Computed values

Within r²SCAN, an ordered substitutional alloy with B occupying 1/8 of the N sites in TiN (titanium mononitride) (#225) (neutral Ti8N7B cell of symmetry Fm-3m, in tension along [100], other stresses relaxed) is found to have a length of the most stretched Ti–N bond at 12.5% tensile strain of 2.562 angstrom, a length of the most stretched Ti–N bond at 15% tensile strain of 2.659 angstrom, a length of the most stretched Ti–N bond at 17.5% tensile strain of 2.756 angstrom and a length of the most stretched Ti–N bond at 20% tensile strain of 2.846 angstrom.